According to rev-vdW-DF2, scission of surface-bound CH2NH into surface-bound CH2 and NH on the Si/Ti termination of Ti5Si3(0001) (remark: the program warned about an electronic state) has a C–N distance in the transition state, breaking bond of 2.00 Å, an abs(ν_imag) at the TS, rigid slab of 524 cm-1, a q_ads(TS), net Bader charge of -1.55 e and a ZPE(TS) − ZPE(reactant state) of -0.10 eV.

According to r2SCAN+rVV10, initially bare Ir(100), after adsorbing 10.2 N per nm² (1.18 nm² cell) (remark: a rebuilt layer, which a real surface needn't reach; this method missed its lab check on level shifts) has a surface work function of 5.78 eV and a Φ(modified) − Φ(unmodified) of 0.04 eV.

According to transition-state theory on rev-vdW-DF2//r2SCAN+rVV10, the reaction O-GaCl2* + H2O → O-GaCl(OH)* + HCl (co-reactant's ligand exchange; following O-H* + GaCl3 → O-GaCl2* + HCl; the grafted Ga is bonded to one O and one OH of the surface) on α-cristobalite SiO2(101) with a single-silanol density of 4.9 nm⁻² (1.63 nm² cell) (remark: r2SCAN+rVV10 missed its lab check on barriers; a higher saddle may lie on the way) has a log10 of the rate constant (s⁻¹) for reaction from the adsorbed state at 400 °C of 2.8.

At the r2SCAN with HSE06 band edges level, a silver interstitial in ordered Hf0.5Zr0.5O2 in #4 (an ordered alloy) (remark: a further charge may be stable; a lower state may be missing; the carriers may be the host's own; the guest may have taken a host atom's site) shows a lower end of the stable charge-state range of -1 e.

At the DD-PBE0 level, the F_O defect in melt-quenched amorphous InGaZnO4 (quench rate: 270 K/ps) (Fermi level at the conduction band minimum, against ½F2 and ½O2) (remark: a learned potential made the glass; not checked against measurements; some of its traps are shallow in r2SCAN, and may ionise in a larger cell) shows a σ of the defect formation energy E^f over all sampled sites for q = -1 of 0.51 eV.

At the r²SCAN level, interstitial boron (B) at the coincident interface between N-terminated wurtzite AlN(000-1) and NiAl(110) (one solute atom per 0.93 nm², matched at 8:11 surface cells, rotated by 12.4°, AlN strained by 3.7% and -2.7%) (remark: not checked against measurements; an idealized interface, with no sites tried inside the AlN; the fracture surfaces are metastable; the conductor would break within itself first) shows a surface segregation energy of an interstitial solute from bulk NiAl onto the NiAl fracture surface (< 0 when bound) of -3.16 eV.

According to rev-vdW-DF2, Al(CH3CH(CH2)CH3)3 adsorbed on Al/Sc-terminated Al3Sc(111) precovered with 3.4 N(CH3)2 per nm² (2.03 nm² cell) has a maximum Al–C bond distance in the adsorbate of 2.00 Å and a d_max(C-C) within the adsorbate of 1.54 Å.

According to rev-vdW-DF2, Lu substitutional at the W site of freestanding single-layer 2H-WS2 (remark: not checked against measurements) has a zero-charge defect formation energy, elemental metal reservoirs hcp Lu and bcc W of 0.67 eV.

At the GGA-PBEsol level, zinc blende ZnO with Sn on 2.08% of the cation sites and compensating vacancies on 2.08% of the cation sites (stress-free, one quasi-random Zn46SnO48 cell) (remark: not checked against measurements) shows a cell length a of 4.558 Å.

At the G0W0@ωB97X-D3(BJ)//ωB97X-D3(BJ) level, gaseous Si(NiPr2) (name: (diisopropylamido)silicon) (remark: not checked against measurements) shows an ionization energy of occupied level 19, counted from the highest, degenerate levels grouped of 25.1 eV and an ionization energy of occupied level 20, counted from the highest, degenerate levels grouped of 28.0 eV.

At the optB88-vdW//rev-vdW-DF2 level, the reaction of 5 Mo(C6H6)2 with 3/2 Si2H6, both gaseous, to give solid Mo5Si3 plus 10 C6H6 and 9/2 H2 in the gas phase (remark: this method missed its lab check, putting depositions too far uphill) shows a reaction energy (electronic) of -11.07 eV, a ΔG at 200 °C with each gas at 1 bar of -16.38 eV, a ΔG at 300 °C with each gas at 1 bar of -17.46 eV and a ΔG at 400 °C with each gas at 1 bar of -18.53 eV.

At the one-shot HSE06 on r2SCAN+rVV10 orbitals and geometries level, a free-standing (001) film of 6 cation layers cut from monoclinic (P21/c) ZrO2 (2×1 cell, bare, doped with 1 N for O and 1 F for O per 54 Å² cell, dopants in the outermost cation layer) (remark: not checked against measurements; the k-mesh can miss a band edge) shows an ionization energy of the surface near the dopants of 8.18 eV, an IP (far surface) of 8.48 eV, an electron affinity (E_vac − EC), near-dopant face of 3.07 eV, a χ (surface far from the dopants) of 3.37 eV and a theoretical electronic band gap (counting any surface states) of 5.1 eV.

According to ωB97X-D3(BJ), the gas-phase ligand exchange Ti(CH3)2CpCl + Al(CH3)3 → Ti(CH3)3Cp + Al(CH3)2Cl has a reaction entropy change ΔS at 298 K and a pressure of 1 bar of 19.0 J/(mol K) and a vibrational zero-point term in ΔrH of -3.4 kJ mol⁻¹.

According to r2SCAN-D4/SMD//B3LYP-D4 with no outer waters, the aqueous conversion of [Ni(H2O2)(O2)(H2O)4]⁺ (octahedral, quartet, ligand bound by 1 O and 1 OH, protonated at O and coordinated O) to [Ni(H2O2)(O2)(H2O)3]⁺ (square pyramidal, doublet, ligand bound by 1 O and 1 OH, protonated at O and coordinated O) (balanced by liquid water; ligand, in any protonation state: peroxide) (remark: not checked against measurements; a ligand is largely a radical, so the oxidation state is only formal) has a standard ΔG at 25 °C of 60.6 kJ mol⁻¹.

At the DFT-LDA level, a bilayer of GaSe-type Ga2SSe (S-Ga-Ga-Se from the bottom) on ZrS2 in AbC BaaB stacking (sites lettered from the bottom, anions in capitals, strained to a common lattice) (remark: not checked against measurements) shows a VBM relative to the vacuum level above of -5.971 eV and a conduction band minimum relative to the top vacuum level of -5.373 eV.

According to RPBE//rev-vdW-DF2, the reaction Pt(CH3)2(CO)2* → Pt(CH3)(CO)2* + CH3* on Si-terminated PtSi(011) (axes b < a < c) precovered with 3.8 N(CH3)2 per nm² (1.58 nm² cell) has an ETS relative to the gas-phase reactant of 1.97 eV and a change in transition-state energy from the clean surface, with both energies relative to the gas of 1.72 eV.

According to harmonic transition-state theory on rev-vdW-DF2, the reaction Si2H6* → 2 SiH3* on Si-terminated CoSi2(111) precovered with 9.9 Cl per nm² (1.12 nm² cell) (remark: this method missed its lab check on clean surfaces' barriers; the surface itself rearranges; the layer has a lower arrangement that the search missed; the layer rearranges into a higher form than its reference, and a lower one may exist; may include a further rebuilding of the surface; no saddle, and the path may rise further) has a log₁₀ of the forward rate constant kf (s⁻¹) at 200 °C of -30.7, a log₁₀ of the forward rate constant kf (s⁻¹) at 300 °C of -23.0 and a log₁₀ of the forward rate constant kf (s⁻¹) at 400 °C of -17.6.

At the HSE06 on r2SCAN+rVV10 geometries level, AlN:Fe (4.17 cat%), layered hexagonal structure with the layers fixed flat (stress-free, one quasi-random Al46Fe2N48 cell) (remark: not checked against measurements) shows a ΔE vs. wurtzite (B4) of 212.3 meV per formula unit.

At the HSE level, lanthanum on the zirconium site in zircon-type ZrSiO4 (charge +1, spin 1, about C1 symmetry, nucleus: O with 1 Si at 1.65 Å and 1 Zr at 2.11 Å, with the most spin) (remark: the defect's images may have set the spin's place) shows a p contribution to the site's PAW-sphere spin magnetisation of 0.473 electrons.

At the r²SCAN level, a Ga atom (bonded to 4 O; to 5 O without the defect; 1.98 Å from the defect) at an O vacancy (charge +2; the missing O was bonded to 4 Ga; nearest metals Ga at 2.0 Å, Ga at 2.1 Å, Ga at 2.3 Å, Ga at 2.4 Å and Ga at 3.6 Å) in a-GaZnO (Ga:Zn = 5:1) (remark: such values missed their lab check; a learned potential made the glass) shows a quadrupole interaction constant C_Q of the ⁷¹Ga nucleus of -17.7 MHz and an asymmetry parameter of the nuclear quadrupole interaction of 0.11.

According to r2SCAN+rVV10, a 5-atom Sn cluster on Si(100)-(2×1):H with one H on each dimer atom (lowest form found, unreacted with the surface) (remark: this method missed its lab check; the intact adatom is only metastable; rests on an intact structure that is metastable against reacting with the surface) has a binding energy per atom relative to isolated adatoms (positive = bound) of 1.55 eV and a dissociation energy for loss of one atom as an isolated adatom of 2.15 eV.

According to RPBE//rev-vdW-DF2, the reaction Si2Cl6* → 2 SiCl3* on Si-terminated TaSi2(10-12) precovered with 5.2 I per nm² (1.53 nm² cell) (remark: only an estimate, as no saddle converged; it binds differently on the clean surface) has a change in transition-state energy from the clean surface, with both energies relative to the gas of 0.86 eV.

At the r²SCAN level, an additional Cl atom in a-Ir45Ta55 (mean over cells, at the highest saddle of the easiest endless path) (remark: a learned potential made the glass) shows a minimum Cl–host separation of 2.32 Å and a coordination number of Cl of 5.7.

According to ωB97M-V//ωB97X-D3(BJ), ion-pair production in the gas phase (e + BCl2(NC4H8) → BCl(NC4H8)⁺ + Cl⁻ + e) (ligand: pyrrolidino) (remark: not checked against measurements) has a thermochemical threshold Eth(0 K) of 7.80 eV.